Crystal & Symmetry & Theory & Result \\
\hline
Ti2Ir & I4/mmm & DFT (r2SCAN) & ρλ along the worst axis 22.8 ×10⁻¹⁶ Ω m² \\
CaLaAuSe3 & Cmcm & r²SCAN+rVV10 shifted to the HSE06 gap & n (E ∥ a, λ = 589 nm) 3.16; refractive index along the b axis at 589 nm 3.27; refractive index at 589 nm for light polarized along c 3.11 \\
MnPdAu2 & P4/mmm & DFT (r2SCAN) & reflectance dip wavelength 440 nm; minimum reflectance of the dip 47 % \\
ZrNbAlC & P6_3mc & DFT (r2SCAN) & plasma frequency 3.59 eV; Fermi-surface rms average of vF 5.00 ×10⁵ m/s; ρ0λ product 20.4 ×10⁻¹⁶ Ω m²; ħω_p,min 3.37 eV; plasma frequency along the direction where it is highest 3.69 eV; ρ0λ along the best axis 19.7 ×10⁻¹⁶ Ω m² \\